First-principles data

Crystal, Symmetry, Theory, Remark, Formation energy per atom [eV atom⁻¹]
InSc5N6, Cm, DFT (LDA), doubtful: it includes the strain energy of another functional's geometry, -1.78